Computed values

Ba2Ga2Al2Se3S5 [P1] was studied in LDA (remark: doubtful: it includes the strain energy of another functional's geometry), where its mixing enthalpy with respect to P4/nbm BaGaAlS₄ and P4/nbm BaGaAlSe₄ equals 5.217 meV atom⁻¹.